We ran vdW-DF on the (0001) facet of hexagonal vanadium sulfide V₃S₄ in P6₃/m (8.0 Å film) and found that its work function is 4.67 eV.